First-principles data

Crystal	System	Method	Result
CH2C(N)CO adsorbed on Cu(111)	-	rev-vdW-DF2	shortest bond from adsorbate N to surface Cu 1.92 Å; shortest bond from adsorbate C to surface Cu 2.03 Å; C-H bond length within the adsorbate 1.09 Å; longest C-C bond length within the adsorbate 1.56 Å; C-N bond length within the adsorbate 1.37 Å; C-O bond length within the adsorbate 1.20 Å
pyridine adsorbed on bare Cu2O(111)	coverage 0.81 × 10¹⁴ cm⁻², molecular state	r2SCAN+rVV10	shortest bond from adsorbate N to surface Cu 1.88 Å; largest change in C-N bond length on adsorption 0.014 Å